DFT results

| formula | system | method | result |
|---|---|---|---|
| bare m-ZrO₂(1̄11) surface | ligand transfer O* + Hhfac → O-H* + hfac*, which hands hfac to a top Zr atom (originally bonded to 6 O), 1.33 nm² cell | r2SCAN+rVV10 | bond length of the newly formed O–Zr bond in the product state 2.26 Å; bond length of the newly formed H–O bond in the product state 0.97 Å |
| β-ZrF₄ (1̄11) surface | ligand transfer F* + Sn(acac)2 → acac* + SnF(acac), which hands acac to a top Zr atom (originally bonded to 6 F), 1.80 nm² cell | r2SCAN+rVV10 | bond length of the newly formed O–Zr bond in the product state 2.07 Å |